Calculated properties

Task: estimate the DFT-HSE06 result for a polar-face SiO2/4H-SiC structure with one C atom near the interface replaced by Si (3.8 Å into the 4H-SiC from interface 1, the Si face, (0001), of 4H-SiC against SiO2, at a site bonded to 4 Si) (remark: one site in one model; one charge is only metastable; this method missed its lab check).
Answer: (+2/+1) charge transition level above the VBM of 4H-SiC -0.28 eV, +2/+1 charge-transition level with respect to the 4H-SiC CBM, positive below it 3.42 eV, (+2/+1) charge transition level above the VBM of amorphous SiO2 1.84 eV and E_CBM(a-SiO2) − ε(+2/+1) 5.63 eV